When the Ca_{Al}-Cu_{i} associate in α-alumina [R-3c, No. 167] (charge +2, spin 1, about C1 symmetry, nucleus: O with 4 Al at 1.90 to 2.13 Å and 1 Cu at 1.92 Å, 1.92 Å from the atom with the most spin) is calculated with PBEsol on HSE06 geometries (remark: the sign means little, as η is near 1), the quadrupole coupling eQVzz/h of ¹⁷O is -3.37 MHz.
We ran r²SCAN on HSE06 geometries on the N_{O}-Nb_{Hf} associate in baddeleyite-type hafnium oxide (charge +1, spin 1/2, on the O site with 3 Hf at a mean 2.08 Å, about C1 symmetry, nucleus: O with 3 Hf at 2.02 to 2.16 Å, 2.8 Å from the atom with the most spin) (remark: this charge is never the stable one) and found that its quadrupole coupling eQVzz/h of ¹⁷O is 0.80 MHz and its net spin on the atom (in its Voronoi cell) is 0.032 electrons.
When a Pb_{Zr} center in monoclinic zirconia (charge +1, spin 1/2, about C1 symmetry, nucleus: O with 2 Zr at 2.07 to 2.18 Å and 1 Pb at 2.11 Å, 3.03 Å from the atom with the most spin) is calculated with r²SCAN on HSE06 geometries, the quadrupole coupling eQVzz/h of ¹⁷O is -5.03 MHz and the net spin on the atom (in its Voronoi cell) is 0.019 electrons.